Formula	System	Functional	Remark	O 1s XPS binding energy shift (initial-state approximation) referenced to the mean of all O sites in the defect-free film [eV]	Initial-state O 1s core-level shift (CLS) from the same atom's binding energy in the pristine structure [eV]
amorphous indium-gallium oxide (1:2 In:Ga)	O atom (bonded to 1 In and 2 Ga; 2.43 Å from the defect) at an O vacancy holding one H (charge +1; as H on metal; the missing O was bonded to 2 In and 2 Ga; nearest metals Ga at 1.9 Å, In at 2.1 Å, In at 2.3 Å, Ga at 2.5 Å and Ga at 3.7 Å)	r²SCAN	not checked against measurements; a learned potential made the glass; the structure isn't a minimum in HSE06; without the cell's charged background, about 0.2 eV higher per unit of positive charge; with the core hole its sign may differ	0.44	0.47
amorphous indium-gallium oxide (2:1 In:Ga)	O atom (bonded to 3 In and 1 Ga; 3.25 Å from the defect) at an O vacancy (charge +2; the missing O was bonded to 3 In; nearest metals In at 1.8 Å, In at 2.1 Å, In at 2.5 Å, In at 3.3 Å and Ga at 3.3 Å)	r²SCAN	not checked against measurements; a learned potential made the glass; includes a lasting rearrangement of the glass; without the cell's charged background, about 0.2 eV higher per unit of positive charge; with the core hole its sign may differ	0.20	-0.32
amorphous In-Ga oxide (In:Ga = 3:1)	O atom (bonded to 1 In and 3 Ga; 3.37 Å from the defect) at an O vacancy holding one H (charge +1; as H on metal; the missing O was bonded to 3 In and 1 Ga; nearest metals In at 2.0 Å, In at 2.1 Å, Ga at 2.1 Å, In at 2.7 Å and Ga at 3.7 Å)	r²SCAN	not checked against measurements; a learned potential made the glass; without the cell's charged background, about 0.2 eV higher per unit of positive charge; with the core hole its sign may differ	0.03	0.07
amorphous In-Ga-Zn oxide (In:Ga:Zn = 4:1:1)	O atom (bonded to 2 In and 1 Ga; 3.76 Å from the defect) at interstitial H (charge +1; as a hydroxyl; nearest metals In at 2.5 Å, In at 2.5 Å, In at 2.8 Å, In at 3.0 Å and In at 3.3 Å)	r²SCAN	not checked against measurements; a learned potential made the glass; without the cell's charged background, about 0.2 eV higher per unit of positive charge; with the core hole its sign may differ	-0.11	0.07